Calculated properties

## YPtHg [Pnma, no. 62]
r2SCAN results
shear modulus: 30 GPa
Young's modulus: 83 GPa

## ordered Hg0.5Zn0.5Po [I-42d, no. 122]
r2SCAN+rVV10 results
shear modulus: 14 GPa
Young's modulus: 39 GPa

## PbZnF6 [R-3, no. 148]
r2SCAN+rVV10 results
shear modulus: 25 GPa
Young's modulus: 61 GPa

## ScIrAs [P-62m, no. 189]
r2SCAN results
shear modulus: 77 GPa
Young's modulus: 201 GPa

## SrCaSn [Pnma]
r2SCAN results
shear modulus: 21.7 GPa
Young's modulus: 53 GPa

## KNaTe [Pnma, no. 62]
PBE results
shear modulus: 10.3 GPa
Young's modulus: 26 GPa

## Ni2ZrSn [Fm-3m, no. 225]
r2SCAN results
shear modulus: 54.1 GPa
Young's modulus: 146 GPa

## VMo2B6 [R-3m, no. 166]
r2SCAN results
shear modulus: 242 GPa
Young's modulus: 575 GPa

## La4ScMg3 [Cmmm, no. 65]
PBE results
shear modulus: 19 GPa
Young's modulus: 48 GPa

## LaGdAu [Amm2, no. 38]
r2SCAN results
shear modulus: 10 GPa
Young's modulus: 29 GPa

## Ni3PtGa4 [R3]
r2SCAN results
shear modulus: 67 GPa
Young's modulus: 178 GPa

## Eu2RuN2H2 [I4/mmm, no. 139]
r2SCAN results
shear modulus: 81 GPa
Young's modulus: 201 GPa

## CdO [P63/mmc, no. 194]
r2SCAN+rVV10 results
shear modulus: 23.1 GPa
Young's modulus: 65.2 GPa

## K4Nb4V2O17 [P-3m1, no. 164]
r2SCAN+rVV10 results
shear modulus: 53 GPa
Young's modulus: 130 GPa

## AgAuIn2Se4 [Pc, no. 7]
r2SCAN+rVV10 results
shear modulus: 11 GPa
Young's modulus: 31 GPa

## Rh2VGe [I4/mmm, no. 139]
r2SCAN results
shear modulus: 88 GPa
Young's modulus: 233 GPa

## TaMnCoAl [F-43m]
r2SCAN results
shear modulus: 145.7 GPa
Young's modulus: 360 GPa

## ReFeAl2 [P4/nmm, no. 129]
r2SCAN results
shear modulus: 116.3 GPa
Young's modulus: 284 GPa

## Y2CuBr [R-3m, no. 166]
r2SCAN results
shear modulus: 23 GPa
Young's modulus: 58 GPa

## BaThZn4Si4 [P4/mmm]
r2SCAN+rVV10 results
shear modulus: 41 GPa
Young's modulus: 103 GPa

## TlAgHgTeSe [Pnma]
r2SCAN+rVV10 results
shear modulus: 10 GPa
Young's modulus: 28 GPa

## Rh2O3(II)-type Fe2O3
r2SCAN+U results
shear modulus: 95.8 GPa
Young's modulus: 250 GPa
experiment: Fe2O3 (hematite, R-3c): Young's modulus 200 GPa (approximate); Fe2O3 (trigonal, R-3c): shear modulus 93 GPa (polycrystal, 293 K)

## HfRe [Pm-3m, no. 221]
r2SCAN results
shear modulus: 83 GPa
Young's modulus: 222 GPa

## LaPt2B [P6222, no. 180]
r2SCAN results
shear modulus: 35 GPa
Young's modulus: 97 GPa

## YAuSi [P-6m2]
r2SCAN results
shear modulus: 48 GPa
Young's modulus: 125 GPa

## Tm2Sc3S5 [R-3m]
PBE results
shear modulus: 48 GPa
Young's modulus: 125 GPa

## V3WB4 [Pmm2]
PBE results
shear modulus: 228 GPa
Young's modulus: 542 GPa

## ScNbB4 [P6/mmm, no. 191]
r2SCAN results
shear modulus: 243 GPa
Young's modulus: 547 GPa

## YAu2Sn [Fm-3m, no. 225]
r2SCAN results
shear modulus: 16 GPa
Young's modulus: 46 GPa

## MnGaGe [P4/nmm, no. 129]
r2SCAN results
shear modulus: 43 GPa
Young's modulus: 108 GPa

## LiSrN [P42/mmc, no. 131]
r2SCAN results
shear modulus: 29 GPa
Young's modulus: 76 GPa

## CsCu3O4 [P4/mmm, no. 123]
r2SCAN+rVV10 results
shear modulus: 25 GPa
Young's modulus: 64 GPa